Crystal & Space group & Theory & Result \\
\hline
YGeRuO6 & P-31c & r2SCANh & band gap calculated with the r2SCANh hybrid functional 2.23 eV; ΔE$_{g}$ (smallest vertical gap minus band gap, r²SCANh) 0.19 eV \\
Hf$_{3}$Sb (hafnium antimonide) & Pm-3n & r²SCAN & average volume per atom 21.4 Å^3/atom \\